[DFT (r2SCAN)] Zn solute at the Σ9(114)[11̄0] STGB in fcc Cu, replacing Cu at the grain-boundary plane, solute density 1/1.08 nm⁻² (remark: this method missed its lab check): segregation energy from a substitutional site in bulk Cu (negative if bound) = -0.01 eV